RPBE on rescaled r2SCAN geometries gives a suspended (111)-oriented film, 0.94 nm in thickness, of Al3Sc in Pm-3m, #221 (at 300 K, for charge transport in the [10-1] direction in a slab of 4 atomic planes) (remark: not checked against measurements) a ballistic Landauer conductance per unit width at μ − EF = -0.1 eV of 4.91 G₀/nm and a ballistic Landauer conductance per unit width at μ − EF = +0.2 eV of 5.40 G₀/nm.